DFT results

Within DFT (r2SCAN), a Ga atom (bonded to 4 O; 3.42 Å from the defect) at interstitial H (charge +1; as a hydroxyl; nearest metals In at 2.5 Å, Zn at 2.5 Å, Zn at 2.7 Å, Zn at 2.7 Å and In at 2.7 Å) in amorphous InGaZnO4 (cooled at 270 K/ps) (remark: such values missed their lab check; a learned potential made the glass) is found to have a quadrupole coupling C_Q of ⁷¹Ga of 15.2 MHz and a field-gradient asymmetry η of 0.60.